With LAK, we obtain for the (112̄0) AlBN₂ surface [R3m] (5.7 Å thick layer) an electron affinity of 2.39 eV.
With HSE, we obtain for the (010) surface of FrZnI3 [Cmc21] (14.7 Å film) a calculated band gap of 4.08 eV.
With HSE, we obtain for a (10-10) film of CaZnPb (about 12 Å thick, with Ga for the outermost Zn) a calculated band gap of 0.00 eV.
With r²SCAN-L, we obtain for substitutional S on the N site (SN) in Ti₄ZnInN₂ [P6̄m2] (1/8 substitution) a density of states within about 0.4 eV of the Fermi level of 0.506 states/eV per atom.
With mTASK, we obtain for Pd substituting for Al in YAlO3 [Pnma] (1 in 8) a net spin moment of the cell of 1 μB and a largest spin moment on one atom of 0.611 μB.
Calculations on the (100) CaMgBi surface [I4/mmm] (4.5 Å thick layer) with HSEsol (remark: doubtful: this k-mesh is coarse for a metal) yield an electron affinity of 3.20 eV.
With HSE, we obtain for the (010) BaLaNO surface [Pca2₁] (8.6 Å thick layer) an electron affinity of 0.84 eV.
Calculations on CoRu₃Ni₃ [Imm2] with GGA-PBEsol yield an energy of formation of 0.13 eV/atom.
Calculations on ordered Ta₀.₅Nb₀.₅ [R3̄m] with OFR2 yield a volume of 18.2 Å³/atom.
Calculations on substitutional Zn on the Ga site (ZnGa) (site 6 of 7) in Ga₇As₅Sb₂ [R3m] (Zn doping level: 14.3%) with r²SCAN yield a lattice constant a of 4.061 Å, a lattice constant c of 71.33 Å, a mean distance from the doped site to its 4 nearest neighbours of 2.509 Å and a change in volume per atom of -0.856 %.
Calculations on substitutional Fe on the Ni site (FeNi) in Sc₂MnNi₂ [C2/m] (1/12 substitution) with HSE (remark: doubtful: it includes the strain energy of another functional's geometry) yield a substitution energy of 1.90 eV.
With r²SCANh, we obtain for BeZn₅S₃Se₃ [Cm] a calculated widest gap near the Fermi level of 2.977 eV and a calculated gap between filled and empty levels of 2.977 eV.
Calculations on Hf₃SnN₂ [P6₃/mmc] with r²SCAN+SOC yield a density of states within about 0.4 eV of the Fermi level of 0.269 states/eV per atom.
Calculations on Mg₆CdZnO₈ [C2/m] with HSE yield a calculated widest gap near the Fermi level of 4.441 eV and a calculated gap between filled and empty levels of 4.441 eV.
With GGA-PBEsol, we obtain for neutral antisite Ga on the Cu sublattice (GaCu) in TaCuGaAl [Pmmm] (32-atom host supercell) a density of states within about 0.4 eV of the Fermi level of 0.285 states/eV per atom.
With r²SCAN, we obtain for Cs2Rb2Ag3AuS2Se2 [P1] an energy of formation of -0.82 eV/atom.